DFT results

the gas-phase reaction SiH2(NMe3) → SiH2 + NMe3 by a collision-limit estimate on CCSD(T)//PBE0-D3(BJ) (remark: not checked against measurements) → log10 of an upper bound on the high-pressure rate constant in s⁻¹ (200 °C) 2.6, log10 of an upper bound on the high-pressure rate constant in s⁻¹ (300 °C) 5.2, log10 of an upper bound on the high-pressure rate constant in s⁻¹ (400 °C) 7.0
gaseous SiMe2Br2, name: dibromodimethylsilane by ωB97M-V without VV10//ωB97X-D3(BJ) → dipole moment 2.36 D
Si-Si bond cleavage in Si(OH)3-SiH2OH (a cluster model of silicon) by F⁻ in aqueous solution, associative attack at 1 molar etchant, with 3 more water molecules included explicitly by ωB97M-V/SMD//B3LYP-D4 (remark: this method missed its lab check; a lower path may exist) → gas-phase electronic part of the Gibbs energy barrier at 25 °C -136.6 kJ/mol, continuum solvation part of the Gibbs energy barrier at 25 °C 110.5 kJ/mol, zero-point part of the Gibbs energy barrier at 25 °C 17.6 kJ/mol, thermal enthalpy part of the Gibbs energy barrier at 25 °C -6.9 kJ/mol, entropic (-TΔS) part of the Gibbs energy barrier at 25 °C 70.6 kJ/mol
amorphous Si3N4 surface with 4.3 NH2 nm⁻² and 4.3 NH nm⁻², reaction N-H* + RuCp2 → N-Ru(C5H5)* + CpH (RuCp2 = bis(cyclopentadienyl)ruthenium) at a full inhibitor layer of acetylacetone (enol) (bound by Hacac + NH2* → C5H7O2* + NH3; 3.4 per nm²), less one molecule per cell,, simulation cell cross-section 1.16 nm² by ωB97M-V//r2SCAN+rVV10 (remark: not checked against measurements; its edge-sharing tetrahedra may be unusually reactive; one patch of a glass that a learned potential made; the slab has a lower form) → transition-state energy (relative to the separated reactants) 3.22 eV, activation barrier (from the adsorbed state) 4.03 eV, shift of the transition-state energy by the inhibitor (inhibited less uninhibited surface, each at its best site) 1.10 eV, reaction energy (from the separated reactants to the adsorbed products) 2.52 eV, reaction energy (from the separated reactants to the separated products) 2.68 eV
amorphous In-Ga-Zn oxide (In:Ga:Zn = 1:1:4), O atom (bonded to 2 In and 2 Zn; 3.24 Å from the defect) at an O vacancy holding one H (charge -1; as H on metal; the missing O was bonded to 4 Zn; nearest metals Zn at 1.9 Å, Zn at 2.1 Å, Zn at 2.1 Å, Zn at 2.8 Å and Zn at 3.0 Å) by r²SCAN (remark: not checked against measurements; a learned potential made the glass; it may ionize in a larger cell; metals trap two of the electrons, and in HSE06 such forms are almost never as stable as charge +1; without the cell's charged background, about 0.2 eV higher per unit of positive charge; with the core hole its sign may differ) → initial-state O 1s binding-energy shift (relative to its element's mean in the defect-free film) 0.20 eV, initial-state O 1s binding-energy shift (relative to the same atom without the defect) -0.24 eV
reaction Al(acac)(CH3)2* → Al(CH3)2* + acac* on Ru(10-15), acac: acetylacetonate by RPBE//rev-vdW-DF2 (remark: only an estimate, as no saddle converged; further bonds break past the saddle; the top lies below the separated reactants or products) → activation barrier from the adsorbed reactant -0.11 eV, energy of the transition state relative to the gas-phase reactant -0.38 eV
gaseous ZrCp(NH2)2, name: diamido(cyclopentadienyl)zirconium by binary-encounter-Bethe (BEB) theory on Hartree-Fock orbitals with an ωB97M-V threshold (remark: not checked against measurements; Hartree-Fock's electronic state may differ from DFT's) → total electron-impact ionization cross section at 50 eV 20.1 Å², total electron-impact ionization cross section at 70 eV 21.1 Å², total electron-impact ionization cross section at 100 eV 20.5 Å², total electron-impact ionization cross section at 200 eV 16.2 Å², total electron-impact ionization cross section at 500 eV 9.48 Å², total electron-impact ionization cross section at 1000 eV 5.74 Å²
fluorinated α-Al2O3(0001), with 15.3 bridging F per nm², band of the Al-F stretch of F bonded to two Al (mixed with the skeletal bend at Al bonded to three F and three O; motion of the slab's own bonds; 20 modes per cell), supercell cross-section 1.4 nm² by rev-vdW-DF2 → mean length of the stretching bonds 1.770 Å
CO2 surface species on a RuAl(100) slab with aluminum termination by RPBE//rev-vdW-DF2 (remark: the same calculation in rev-vdW-DF2 missed its lab check on binding energies) → harmonic free energy of adsorption at 10 Pa (200 °C) 0.32 eV, harmonic free energy of adsorption at 10 Pa (300 °C) 0.57 eV, harmonic free energy of adsorption at 10 Pa (400 °C) 0.82 eV
an adlayer of NH2 on Mo(321), 1.11 nm² cell by rev-vdW-DF2 → work function (7.2 per nm²) 2.68 eV, mean Bader charge per adsorbate (7.2 per nm²) -0.53 e, work function (9.0 per nm²) 2.46 eV, mean Bader charge per adsorbate (9.0 per nm²) -0.54 e, work function (10.8 per nm²) 2.30 eV, mean Bader charge per adsorbate (10.8 per nm²) -0.53 e
diamond cubic Si, B_Si-Co_i associate, charge 0, spin 1, about C3v symmetry, nucleus: Si with 4 Si at 2.35 to 2.36 Å, 4.54 Å from the atom with the most spin, mean of 3 alike by HSE (remark: the isotropic part lacks core polarization) → principal ²⁹Si hyperfine value (smallest in size) -3.16 MHz, principal ²⁹Si hyperfine value (middle in size) -3.29 MHz, principal ²⁹Si hyperfine value (largest in size) -4.57 MHz
anatase TiO2:Hf (4 Hf_Ti per 8 f.u.), single stress-free SQS cell, P21, axes as in undistorted anatase, a ≤ b by LDA (remark: not checked against measurements; includes local shifts around the defects) → mean polar displacement of Ti along a 0.012 Å, mean polar displacement of Ti along b 0.012 Å, mean polar displacement of Ti along c 0.000 Å
*AlH(CH3)2Cl + *RhCl2 → *AlH(CH3)Cl + *Rh(CH3)Cl2 on the mixed Al/Rh-terminated RhAl(110) surface by optB88-vdW//rev-vdW-DF2 (remark: the same calculation in rev-vdW-DF2 missed its lab check; a bond is so stretched that an adsorbate may be little more than its pieces; the barrier may be far too high, as the path may not begin at the reactant's lowest pose) → activation barrier from the separately adsorbed reactants 1.08 eV
OH adsorbed on α-cristobalite SiO2(101) with 4.9 Si-CH3 per nm², not dissociated, surface concentration 0.61E14 cm-2 by rev-vdW-DF2//r2SCAN+rVV10 (remark: not checked against measurements; at best metastable, as a reacted form is lower in r2SCAN+rVV10) → adsorption energy (negative if bound) -0.32 eV
isolated neutral Zr–Ag atom pair, lowest electronic state found, relative to the separated-atom limit by scalar-relativistic CCSD(T) (remark: not checked against measurements) → interaction energy (1.5 Å apart) 22.60 eV, interaction energy (1.6 Å apart) 14.57 eV, interaction energy (1.8 Å apart) 5.899 eV, interaction energy (2 Å apart) 1.859 eV, interaction energy (2.2 Å apart) -0.088 eV, interaction energy (2.4 Å apart) -0.985 eV
amorphous Ga2O3, Ga atom (bonded to 5 O; 3.75 Å from the defect) at interstitial H (charge +1; as a hydroxyl; nearest metals Ga at 2.4 Å, Ga at 2.5 Å, Ga at 2.7 Å, Ga at 3.1 Å and Ga at 3.3 Å) by LAK on r2SCAN geometries (remark: such values missed their lab check; a learned potential made the glass; includes a lasting rearrangement of the glass; the sign means little, as η is near 1) → quadrupole coupling C_Q of ⁷¹Ga -17.4 MHz
Br + Cl dissociation channel of the isolated BrCl molecule by B2GP-PLYP-D3(BJ)//ωB97X-D3(BJ) (remark: not checked against measurements) → bond dissociation energy at 0 K 2.05 eV
Cu2CaSi2 (I4/mmm) by HSE (remark: not checked against measurements) → ballistic conductance per area (across the (001) plane) 0.672 ×10¹⁵ S/m², ballistic conductance per area (across the (100) plane) 0.559 ×10¹⁵ S/m², ballistic conductance per area (across the (110) plane) 0.554 ×10¹⁵ S/m², ballistic conductance per area (across the (101) plane) 0.586 ×10¹⁵ S/m², ballistic conductance per area (across the (111) plane) 0.568 ×10¹⁵ S/m², ballistic conductance per area (mean over all planes) 0.605 ×10¹⁵ S/m²
amorphous oxide with a metal composition of In:Ga:Zn = 2:2:1, In atom (with a share of the trapped electrons; neighbours O at 2.21, 2.24, 2.30, 2.47 and 2.63 Å; nearest metal Zn at 2.73 Å; 3.31 Å from the defect) at interstitial H (charge -1; as a hydroxyl; nearest metals Ga at 2.3 Å, Ga at 2.8 Å, In at 2.9 Å, Zn at 2.9 Å and In at 3.3 Å) by r²SCAN (remark: not checked against measurements; a learned potential made the glass; metals trap two of the electrons, and in HSE06 such forms are almost never as stable as charge +1; includes a lasting rearrangement of the glass; without the cell's charged background, about 0.2 eV higher per unit of positive charge; with the core hole its sign may differ) → initial-state In 1s binding-energy shift (relative to its element's mean in the defect-free film) -0.04 eV, initial-state In 1s binding-energy shift (relative to the same atom without the defect) 0.24 eV
amorphous oxide with a metal composition of In:Ga:Zn = 3:1:1, In atom (neighbours O at 1.97, 2.04, 2.09 and 2.10 Å; nearest metal In at 3.06 Å; 2.56 Å from the defect) at an O vacancy (charge +1; the missing O was bonded to 4 In; nearest metals In at 2.1 Å, In at 2.2 Å, In at 2.6 Å, In at 2.6 Å and In at 3.7 Å) by HSE06 on r2SCAN geometries (remark: not checked against measurements; a learned potential made the glass; it may ionize in a larger cell; this method's Ga and In couplings were 30 to 70% too small in two measured radicals; the isotropic part lacks core polarization; this form is never the stable one in HSE06) → isotropic ¹¹⁵In hyperfine coupling 115 MHz, principal ¹¹⁵In hyperfine value (smallest in size) 114 MHz, principal ¹¹⁵In hyperfine value (middle in size) 114 MHz, principal ¹¹⁵In hyperfine value (largest in size) 117 MHz
NiSi (Pnma), Mn_Si by r²SCAN (remark: not checked against measurements) → formation energy relative to that of Mn's most stable site (extreme Ni-rich limit, where a native defect costs no energy) 0.00 eV, formation energy relative to that of Mn's most stable site (extreme Si-rich limit, where a native defect costs no energy) 3.07 eV, formation energy relative to that of Mn's most stable site (chemical potentials midway between their two extremes) 0.96 eV
the gas-phase dissociation BMe(NEt2) → B(NEt2) + CH3 by PBE0-D3(BJ)//ωB97X-D3(BJ) (remark: not checked against measurements) → bond dissociation energy at 0 K 3.14 eV
N dopant at the O site of amorphous In-Ga-O with cation ratio In:Ga = 3:1, charge state 0, N–In bond lengths 2.17, 2.23 and 2.35 Å by r²SCAN (remark: a learned potential made the glass) → Bader charge of that N -1.16 e
CuZrSi2 (P4/nmm), at the r2SCAN equilibrium geometry by r2SCAN + spin-orbit coupling + Boltzmann transport with a constant mean free path (remark: not checked against measurements) → transverse orbital magnetoresistance Δρ/ρ (averaged over three axes, with field times mean free path at 100 T nm) 2.6 %, transverse orbital magnetoresistance Δρ/ρ (averaged over three axes, with field times mean free path at 1000 T nm) 58 %, longitudinal orbital magnetoresistance Δρ/ρ (averaged over three axes, with field times mean free path at 100 T nm) 1.1 %, longitudinal orbital magnetoresistance Δρ/ρ (averaged over three axes, with field times mean free path at 1000 T nm) 17 %